Relaxed structures from a DFT study of Re on W's site at the 1/2⟨111⟩ 71° mixed dislocation in W (Im-3m)

They can include metastable forms and reference structures, such as a clean host or a free molecule. Learned potentials proposed many of the starting structures, and made any amorphous part.

The defect in the dipole's cell (ReW608), relaxed in PBEsol with the first 411 atoms held:
609
Lattice="37.532 0 -0.4553 1.2473 31.2353 0.4388 0 0 8.1959" pbc="T T T"
W 36.922 8.81 -0.157
W 25.342 1.913 -0.13
W 33.29 2.059 -0.055
W 29.279 4.149 -0.1
W 21.42 4.219 -0.142
W 37.208 4.397 -0.07
W 25.363 6.362 -0.116
W 33.159 6.452 -0.11
W 17.566 6.561 -0.118
W 29.231 8.595 -0.12
W 21.526 8.669 -0.101
W 17.797 11.057 -0.054
W 37.399 0.061 0.01
W 13.908 8.953 -0.039
W 6.756 9.249 0.12
W 10.371 11.446 0.058
W 6.653 13.708 0.131
W 2.994 11.273 0.212
W 22.564 31.059 0.244
W 3.523 6.744 0.343
W 30.574 30.956 0.372
W 3.838 2.419 0.469
W 34.691 28.949 0.456
W 7.911 0.322 0.568
W 7.907 4.784 0.565
W 15.943 0.062 0.672
W 20.04 2.066 0.737
W 11.978 2.424 0.666
W 35.546 11.012 0.735
W 27.98 1.911 0.811
W 24.043 4.155 0.781
W 31.907 4.207 0.823
W 16.131 4.413 0.751
W 27.957 6.356 0.797
W 20.171 6.474 0.792
W 35.771 6.537 0.798
W 12.288 6.76 0.789
W 24.091 8.611 0.802
W 31.803 8.641 0.783
W 16.423 8.842 0.838
W 20.313 10.959 0.836
W 35.968 2.169 0.872
W 12.826 11.303 0.92
W 16.62 13.393 0.892
W 16.709 17.959 0.935
W 9.076 9.259 1.008
W 9.16 13.718 0.997
W 12.926 15.843 0.955
W 9.161 18.182 1.005
W 5.337 20.39 1.029
W 12.977 20.359 0.983
W 1.452 22.523 1.033
W 16.852 22.491 0.982
W 9.16 22.655 1.008
W 13.052 24.835 1.013
W 5.264 24.85 1.003
W 1.271 26.945 0.972
W 17.036 26.93 1.043
W 9.16 27.111 1.008
W 5.193 29.272 0.968
W 13.122 29.267 1.047
W 5.451 11.428 1.072
W 1.678 13.475 1.123
W 5.385 15.907 1.051
W 1.591 18.018 1.079
W 21.138 28.942 1.104
W 1.912 8.925 1.174
W 25.244 30.956 1.188
W 2.36 4.516 1.311
W 6.277 6.861 1.318
W 33.258 31.059 1.315
W 2.561 0.18 1.399
W 6.558 2.53 1.437
W 37.383 29.07 1.386
W 10.575 0.283 1.526
W 14.682 2.297 1.61
W 10.719 4.663 1.593
W 22.698 1.971 1.667
W 30.627 1.967 1.747
W 26.66 4.128 1.707
W 18.784 4.309 1.671
W 34.549 4.293 1.742
W 22.768 6.404 1.702
W 30.556 6.389 1.712
W 14.949 6.658 1.708
W 26.66 8.584 1.707
W 18.968 8.748 1.732
W 34.368 8.715 1.682
W 11.452 9.096 1.848
W 15.3 11.17 1.795
W 15.421 15.735 1.838
W 7.911 11.514 1.931
W 11.654 13.638 1.864
W 7.902 15.95 1.929
W 11.69 18.141 1.892
W 15.507 20.279 1.878
W 7.886 20.421 1.924
W 4.017 22.598 1.932
W 11.729 22.629 1.912
W 15.649 24.765 1.923
W 7.863 24.883 1.917
W 3.912 27.032 1.891
W 11.777 27.084 1.933
W 7.839 29.327 1.903
W 4.376 9.074 2.019
W 4.16 13.613 1.998
W 4.102 18.114 1.963
W 15.78 29.173 1.978
W 19.877 31.177 2.043
W 0.517 11.131 2.072
W 27.909 30.916 2.146
W 0.861 6.637 2.158
W 35.952 31.177 2.249
W 5.245 0.282 2.342
W 1.129 2.289 2.257
W 5.096 4.655 2.27
W 9.261 2.533 2.429
W 13.256 0.18 2.469
W 17.369 2.176 2.541
W 9.531 6.867 2.54
W 25.342 1.913 2.602
W 29.279 4.149 2.632
W 21.42 4.219 2.59
W 13.451 4.529 2.555
W 25.363 6.362 2.616
W 33.159 6.452 2.622
W 17.566 6.561 2.614
W 29.231 8.595 2.612
W 21.526 8.669 2.631
W 36.922 8.81 2.575
W 37.399 0.061 2.742
W 33.29 2.059 2.677
W 37.208 4.397 2.662
W 13.908 8.953 2.693
W 17.797 11.057 2.678
W 14.137 13.515 2.74
W 10.371 11.446 2.79
W 10.42 15.925 2.807
W 14.206 18.062 2.78
W 6.628 18.173 2.849
W 10.435 20.409 2.82
W 6.588 22.644 2.835
W 14.294 22.57 2.815
W 2.66 24.786 2.824
W 10.456 24.877 2.831
W 6.541 27.09 2.815
W 2.529 29.18 2.769
W 10.478 29.326 2.844
W 6.756 9.249 2.852
W 2.994 11.273 2.944
W 6.653 13.708 2.863
W 2.88 15.809 2.904
W 2.798 20.323 2.869
W 14.401 27.02 2.856
W 18.451 29.062 2.905
W 22.564 31.059 2.976
W 3.523 6.744 3.075
W 30.574 30.956 3.104
W 3.838 2.419 3.201
W 34.69 28.949 3.188
W 7.911 0.322 3.3
W 7.907 4.784 3.297
W 15.943 0.062 3.404
W 11.978 2.424 3.398
W 27.98 1.911 3.543
W 20.04 2.066 3.469
W 24.043 4.155 3.513
W 16.131 4.413 3.483
W 27.957 6.356 3.529
W 20.171 6.474 3.524
W 35.771 6.537 3.53
W 12.288 6.76 3.521
W 24.091 8.611 3.534
W 31.803 8.641 3.515
W 35.546 11.012 3.467
W 35.968 2.169 3.604
W 31.907 4.207 3.555
W 16.423 8.842 3.57
W 20.313 10.959 3.568
W 16.62 13.393 3.624
W 9.076 9.259 3.741
W 12.826 11.303 3.652
W 9.16 13.718 3.729
W 12.926 15.843 3.687
W 16.709 17.959 3.667
W 9.161 18.182 3.737
W 12.977 20.359 3.715
W 16.852 22.491 3.714
W 9.16 22.655 3.74
W 13.052 24.835 3.745
W 5.264 24.85 3.735
W 1.271 26.945 3.704
W 9.16 27.111 3.74
W 5.193 29.272 3.7
W 5.451 11.428 3.804
W 5.385 15.907 3.783
W 1.591 18.018 3.811
W 5.337 20.39 3.761
W 1.452 22.523 3.765
W 17.036 26.93 3.775
W 21.138 28.942 3.835
W 13.122 29.267 3.779
W 1.912 8.925 3.906
W 1.678 13.475 3.855
W 25.244 30.956 3.92
W 2.36 4.516 4.043
W 6.277 6.861 4.05
W 33.258 31.059 4.047
W 2.561 0.18 4.131
W 37.383 29.07 4.118
W 6.558 2.53 4.169
W 10.576 0.283 4.258
W 14.682 2.297 4.342
W 10.719 4.663 4.325
W 22.698 1.971 4.399
W 26.66 4.128 4.439
W 18.784 4.309 4.403
W 22.768 6.404 4.434
W 30.556 6.389 4.444
W 14.949 6.658 4.44
W 26.66 8.584 4.439
W 34.368 8.715 4.414
W 30.627 1.967 4.479
W 34.549 4.293 4.474
W 18.968 8.748 4.464
W 15.3 11.17 4.526
W 11.452 9.096 4.58
W 11.655 13.638 4.596
W 15.421 15.735 4.57
W 11.69 18.141 4.624
W 15.507 20.279 4.61
W 11.729 22.629 4.644
W 7.863 24.883 4.649
W 3.912 27.032 4.623
W 7.839 29.327 4.635
W 7.911 11.514 4.663
W 4.16 13.613 4.73
W 7.902 15.95 4.661
W 4.102 18.114 4.695
W 7.886 20.421 4.656
W 4.017 22.598 4.664
W 15.649 24.765 4.655
W 11.777 27.084 4.665
W 15.78 29.173 4.71
W 4.376 9.074 4.751
W 0.517 11.131 4.804
W 19.877 31.177 4.775
W 0.861 6.637 4.89
W 27.908 30.916 4.878
W 1.129 2.289 4.989
W 5.096 4.655 5.002
W 35.952 31.177 4.981
W 5.245 0.282 5.074
W 13.256 0.18 5.201
W 9.261 2.533 5.161
W 25.342 1.913 5.334
W 17.369 2.176 5.273
W 21.42 4.219 5.322
W 13.451 4.529 5.287
W 25.363 6.362 5.348
W 17.566 6.561 5.346
W 9.53 6.866 5.272
W 29.231 8.595 5.344
W 36.922 8.81 5.307
W 33.29 2.059 5.409
W 29.279 4.149 5.364
W 37.207 4.397 5.394
W 33.159 6.452 5.354
W 21.526 8.669 5.363
W 13.908 8.953 5.425
W 17.797 11.057 5.41
W 37.399 0.061 5.474
W 10.371 11.446 5.522
W 14.137 13.515 5.472
W 10.42 15.925 5.539
W 14.206 18.062 5.511
W 14.294 22.57 5.547
W 6.541 27.09 5.547
W 2.529 29.18 5.501
W 6.756 9.249 5.584
W 6.653 13.708 5.595
W 2.88 15.809 5.636
W 6.628 18.173 5.581
W 2.798 20.323 5.601
W 10.435 20.409 5.552
W 6.588 22.644 5.567
W 2.66 24.786 5.556
W 10.456 24.877 5.563
W 14.401 27.02 5.588
W 18.451 29.062 5.637
W 10.478 29.326 5.576
W 2.994 11.273 5.676
W 22.564 31.059 5.708
W 3.523 6.744 5.807
W 30.574 30.956 5.836
W 3.838 2.419 5.933
W 34.69 28.949 5.92
W 7.911 0.322 6.032
W 7.907 4.784 6.029
W 15.943 0.062 6.136
W 11.978 2.424 6.13
W 20.04 2.066 6.201
W 24.043 4.155 6.245
W 16.131 4.413 6.215
W 31.803 8.641 6.246
W 35.546 11.012 6.199
W 27.98 1.911 6.275
W 35.968 2.169 6.336
W 31.907 4.207 6.287
W 27.957 6.356 6.261
W 20.171 6.474 6.256
W 35.771 6.537 6.262
W 12.288 6.76 6.253
W 24.091 8.611 6.266
W 16.423 8.842 6.302
W 20.313 10.959 6.3
W 12.826 11.303 6.384
W 16.62 13.393 6.356
W 12.926 15.843 6.419
W 16.709 17.959 6.399
W 12.977 20.359 6.447
W 16.852 22.491 6.446
W 1.271 26.945 6.436
W 5.193 29.272 6.432
W 9.076 9.26 6.472
W 5.451 11.428 6.536
W 9.16 13.718 6.46
W 5.385 15.907 6.515
W 1.591 18.018 6.543
W 9.161 18.182 6.469
W 5.337 20.39 6.493
W 1.452 22.523 6.497
W 9.16 22.655 6.472
W 13.052 24.835 6.477
W 5.264 24.85 6.467
W 17.036 26.93 6.507
W 9.16 27.111 6.472
W 13.122 29.267 6.511
W 1.912 8.925 6.638
W 1.678 13.475 6.587
W 21.138 28.942 6.567
W 25.244 30.956 6.652
W 2.36 4.516 6.775
W 6.277 6.861 6.782
W 33.258 31.059 6.779
W 2.561 0.18 6.863
W 6.558 2.53 6.901
W 37.383 29.07 6.85
W 10.575 0.283 6.99
W 22.698 1.971 7.132
W 14.682 2.297 7.074
W 18.784 4.309 7.135
W 10.719 4.663 7.057
W 34.368 8.715 7.146
W 30.627 1.967 7.211
W 26.66 4.128 7.171
W 34.549 4.293 7.206
W 22.768 6.404 7.166
W 30.556 6.389 7.176
W 14.949 6.658 7.172
W 26.66 8.584 7.171
W 18.968 8.748 7.196
W 11.452 9.096 7.312
W 15.3 11.17 7.259
W 11.654 13.638 7.328
W 15.421 15.735 7.302
W 15.507 20.279 7.342
W 7.911 11.514 7.395
W 7.902 15.95 7.393
W 4.102 18.114 7.427
W 11.69 18.141 7.356
W 7.886 20.421 7.388
W 4.017 22.598 7.396
W 11.729 22.629 7.376
W 15.649 24.765 7.387
W 7.863 24.883 7.381
W 3.912 27.032 7.355
W 11.777 27.084 7.397
W 15.78 29.173 7.442
W 7.839 29.327 7.367
W 4.376 9.074 7.483
W 0.517 11.131 7.536
W 4.16 13.613 7.462
W 19.877 31.177 7.507
W 0.861 6.637 7.622
W 27.909 30.916 7.61
W 1.129 2.289 7.721
W 5.096 4.655 7.734
W 35.952 31.177 7.713
W 5.245 0.282 7.806
W 13.256 0.18 7.933
W 9.261 2.532 7.893
W 17.369 2.176 8.005
W 13.451 4.529 8.019
W 9.531 6.866 8.004
W 14.137 13.515 8.204
W 14.206 18.062 8.244
W 2.529 29.18 8.234
W 10.42 15.925 8.271
W 6.628 18.173 8.313
W 2.798 20.323 8.333
W 10.435 20.409 8.284
W 6.588 22.644 8.299
W 14.294 22.57 8.279
W 2.66 24.786 8.288
W 10.456 24.877 8.295
W 14.401 27.02 8.32
W 6.541 27.09 8.279
W 10.478 29.326 8.308
W 2.88 15.809 8.368
W 18.451 29.062 8.369
W 33.022 10.916 -0.155
W 36.725 13.341 -0.213
W 25.385 10.831 -0.106
W 29.191 13.066 -0.135
W 21.614 13.178 -0.066
W 26.289 24.368 0.178
W 22.37 26.709 0.16
W 26.56 28.706 0.285
W 30.723 26.582 0.443
W 35.303 20.107 0.643
W 34.958 24.602 0.556
W 35.432 15.554 0.689
W 31.659 17.628 0.717
W 31.443 22.162 0.697
W 27.934 10.819 0.79
W 24.13 13.098 0.822
W 31.718 13.124 0.751
W 27.919 15.292 0.785
W 24.168 17.603 0.848
Re 27.91 19.718 0.784
W 20.4 15.504 0.875
W 20.521 20.069 0.918
W 24.37 22.142 0.863
W 20.872 24.581 1.006
W 25.102 26.575 1.122
W 29.261 28.708 1.278
W 29.541 24.372 1.391
W 33.459 26.722 1.403
W 37.805 20.227 1.524
W 33.907 22.314 1.541
W 37.581 24.701 1.461
W 34.229 13.221 1.635
W 37.92 15.685 1.569
W 34.142 17.763 1.591
W 30.365 19.81 1.642
W 30.482 10.849 1.685
W 22.844 10.881 1.73
W 26.659 13.058 1.709
W 30.435 15.333 1.662
W 26.662 17.525 1.716
W 26.743 21.974 1.702
W 19.112 13.28 1.778
W 22.894 15.396 1.758
W 19.201 17.846 1.821
W 22.997 19.936 1.791
W 19.398 22.397 1.875
W 23.532 24.478 1.925
W 19.69 26.826 1.963
W 23.842 28.814 2.048
W 27.912 26.453 2.149
W 31.981 28.819 2.245
W 36.144 26.841 2.329
W 36.43 22.428 2.417
W 32.296 24.493 2.371
W 36.725 13.341 2.519
W 32.94 15.43 2.542
W 36.626 17.898 2.472
W 32.826 19.965 2.504
W 25.385 10.83 2.626
W 33.022 10.916 2.577
W 29.191 13.067 2.597
W 25.399 15.313 2.64
W 29.165 17.534 2.579
W 25.454 19.793 2.649
W 29.064 21.983 2.592
W 21.614 13.177 2.666
W 17.911 15.62 2.723
W 21.685 17.724 2.704
W 18.024 20.183 2.768
W 21.914 22.286 2.751
W 18.255 24.678 2.831
W 26.293 24.372 2.908
W 22.37 26.709 2.892
W 26.56 28.706 3.017
W 30.722 26.581 3.175
W 34.958 24.602 3.288
W 35.432 15.554 3.421
W 31.66 17.628 3.448
W 35.301 20.107 3.375
W 31.442 22.163 3.428
W 27.934 10.819 3.522
W 31.717 13.125 3.483
W 27.918 15.292 3.516
W 27.91 19.725 3.508
W 24.131 13.1 3.554
W 20.4 15.505 3.607
W 24.168 17.602 3.58
W 24.372 22.142 3.593
W 20.522 20.069 3.65
W 20.872 24.58 3.737
W 25.103 26.574 3.855
W 29.261 28.708 4.009
W 29.536 24.374 4.124
W 33.458 26.721 4.135
W 37.581 24.701 4.193
W 37.92 15.685 4.301
W 34.142 17.763 4.324
W 37.805 20.227 4.256
W 33.907 22.313 4.273
W 30.482 10.849 4.417
W 26.659 13.057 4.442
W 34.229 13.221 4.367
W 30.434 15.334 4.393
W 26.662 17.525 4.448
W 30.365 19.809 4.375
W 26.745 21.976 4.438
W 22.843 10.88 4.462
W 19.112 13.28 4.511
W 22.894 15.396 4.491
W 22.998 19.936 4.522
W 19.201 17.847 4.553
W 19.399 22.397 4.607
W 23.533 24.478 4.657
W 19.69 26.826 4.695
W 23.842 28.814 4.78
W 27.912 26.455 4.881
W 31.981 28.819 4.977
W 36.429 22.428 5.148
W 32.295 24.493 5.103
W 36.144 26.841 5.061
W 36.626 17.898 5.204
W 32.822 19.965 5.237
W 33.022 10.916 5.309
W 29.191 13.066 5.328
W 36.725 13.341 5.251
W 32.94 15.43 5.273
W 29.165 17.533 5.316
W 29.064 21.985 5.327
W 25.385 10.831 5.358
W 21.615 13.178 5.398
W 25.402 15.317 5.373
W 21.685 17.724 5.437
W 25.453 19.793 5.387
W 17.911 15.62 5.454
W 18.024 20.183 5.5
W 21.914 22.286 5.482
W 26.295 24.37 5.642
W 18.255 24.678 5.563
W 22.37 26.709 5.623
W 26.559 28.706 5.749
W 30.721 26.581 5.907
W 34.958 24.601 6.02
W 35.302 20.107 6.107
W 31.717 13.126 6.214
W 27.919 15.291 6.25
W 35.432 15.554 6.153
W 31.658 17.627 6.181
W 31.441 22.163 6.162
W 27.934 10.819 6.254
W 24.131 13.099 6.286
W 20.4 15.504 6.339
W 24.168 17.603 6.313
W 27.909 19.725 6.255
W 24.371 22.143 6.327
W 20.522 20.07 6.382
W 20.872 24.581 6.469
W 25.102 26.575 6.586
W 29.261 28.708 6.742
W 29.538 24.377 6.858
W 37.581 24.701 6.925
W 33.458 26.721 6.866
W 37.92 15.685 7.033
W 37.805 20.226 6.988
W 33.906 22.313 7.005
W 30.483 10.849 7.149
W 34.229 13.221 7.099
W 30.437 15.33 7.126
W 34.141 17.763 7.055
W 30.365 19.809 7.113
W 22.843 10.88 7.194
W 26.659 13.058 7.173
W 19.112 13.28 7.242
W 22.895 15.397 7.222
W 26.662 17.526 7.185
W 26.744 21.973 7.171
W 19.201 17.847 7.285
W 22.996 19.936 7.256
W 19.398 22.397 7.339
W 23.533 24.478 7.389
W 19.69 26.826 7.427
W 23.842 28.814 7.513
W 27.912 26.454 7.614
W 31.981 28.819 7.709
W 32.296 24.493 7.835
W 36.144 26.841 7.793
W 36.626 17.897 7.936
W 36.43 22.428 7.88
W 32.94 15.43 8.006
W 29.166 17.533 8.048
W 32.824 19.965 7.968
W 25.401 15.315 8.104
W 25.455 19.793 8.119
W 29.066 21.982 8.061
W 17.911 15.62 8.186
W 21.684 17.724 8.169
W 18.024 20.183 8.232
W 21.913 22.286 8.215
W 18.255 24.678 8.295
